| Compound | Space group | experiment | Functional | Remark | Bulk over shear modulus | Longitudinal sound speed [km/s] | Transverse sound speed [km/s] | Mean sound speed [km/s] | Debye temperature [K] | Minimum lattice thermal conductivity [W/(m K)] |
|---|---|---|---|---|---|---|---|---|---|---|
| TiAlSr<sub>2</sub>S<sub>5</sub> | Cmc2<sub>1</sub>, orthorhombic | - | r²SCAN | - | 1.73 | 5.26 | 3.01 | 3.34 | 353 | 0.79 |
| Co<sub>2</sub>ErSi<sub>2</sub> | I4/mmm, tetragonal | - | r²SCAN | metallic, and in good metals electrons carry most of the heat | 1.48 | 6.24 | 3.72 | 4.12 | 507 | 1.3 |
| Sn<sub>2</sub>NiTi<sub>6</sub> | P-62m, hexagonal | - | r²SCAN | metallic, and in good metals electrons carry most of the heat | 2.02 | 5.65 | 3.08 | 3.44 | 394 | 0.97 |
| C<sub>16</sub>H<sub>6</sub>AuCuF<sub>10</sub>N<sub>2</sub> | P1, triclinic | - | r²SCAN+rVV10 | - | 2.45 | 2.87 | 1.48 | 1.65 | 220 | 0.65 |
| Ni<sub>3</sub>CrLa<sub>2</sub>As<sub>4</sub> | P-4m2, tetragonal | - | r²SCAN | metallic, and in good metals electrons carry most of the heat | 2.09 | 4.89 | 2.64 | 2.95 | 337 | 0.83 |
| 6H-CrBaO<sub>3</sub> | - | - | r²SCAN+U | metallic, and in good metals electrons carry most of the heat | 1.88 | 6.37 | 3.55 | 3.96 | 507 | 1.4 |
| Ir<sub>2</sub>W | Pnma, orthorhombic | - | r²SCAN | metallic, and in good metals electrons carry most of the heat | 1.77 | 5.49 | 3.12 | 3.47 | 422 | 1.1 |
| Al<sub>2</sub>Ba<sub>3</sub>N<sub>4</sub> | C2/c, monoclinic | - | r²SCAN | - | 1.99 | 4.88 | 2.68 | 2.99 | 342 | 0.85 |
| tetragonal Mn2B | I4/mcm | Mn2B (phase not stated): Debye temperature = 320 K (calorimetric, low-temperature specific heat) | r²SCAN | metallic, and in good metals electrons carry most of the heat | 1.25 | 7.86 | 4.89 | 5.39 | 767 | 2.2 |
| SrZnGa3 | I-4m2 | - | r²SCAN | metallic, and in good metals electrons carry most of the heat | 1.50 | 4.36 | 2.59 | 2.87 | 313 | 0.71 |
| AlPdIrSc | F-43m, cubic | - | r²SCAN | metallic, and in good metals electrons carry most of the heat | 5.84 | 4.62 | 1.72 | 1.96 | 234 | 0.72 |
| SnInRh | I4/mmm, tetragonal | - | r²SCAN | metallic, and in good metals electrons carry most of the heat | 2.19 | 4.26 | 2.27 | 2.54 | 273 | 0.64 |